Simulation summary

HfSiO4 in I41/amd, F on O's site next to a vacancy of Hf, charge -1, atom: Hf with 7 O at 1.97 to 2.28 Å and 1 F at 2.43 Å, 2.4 Å from the defect
functional: r2SCAN ΔSCF
remark: such values missed their lab check, which had only other elements; the frozen core may make Hf's shifts 10 to 20% too large
ΔEB(Hf 4f) relative to the perfect crystal: -0.32 eV
initial-state contribution to the Hf 4f core-level shift relative to the perfect crystal: -0.39 eV
screening contribution to the Hf 4f binding-energy shift with respect to the pristine crystal: 0.07 eV

C-type yttrium oxide, Hf_Y-N_O pair, charge 0, on the Y site with 6 O at 2.25 to 2.33 Å, atom: Hf with 1 N at 2.03 Å and 5 O at 2.12 to 2.24 Å, part of the defect
functional: PBEsol ΔSCF on r2SCAN geometries
remark: such values missed their lab check, which had only other elements; the frozen core may make Hf's shifts 10 to 20% too large
Hf 4f core-level shift with respect to Hf_Y in the +1 charge state: -0.89 eV

HfO2 on Si(001) with an interfacial SiO2 layer, Hf atom (bonded to 5 O at 1.96 to 2.82 Å and 1 Si at 3.02 Å; 1.9 Å from the defect's centre; 0.6 Å into the amorphous SiO2 from the SiO2/HfO2 interface nearest the channel's upper face) at an O vacancy (charge 0; 0.1 Å into the amorphous SiO2 from the SiO2/HfO2 interface nearest the channel's upper face) in a stack
functional: HSE06 ΔSCF
remark: atoms' shifts narrowly missed their lab check; one small model of the interface; a final state kept from drawing electrons into an empty level; the frozen core made Hf's shifts 21% too large in test molecules; includes this model's interface dipole
core-level shift (CLS) of Hf 4f from its mean binding energy inside the pristine (defect-free) amorphous HfO2: 0.47 eV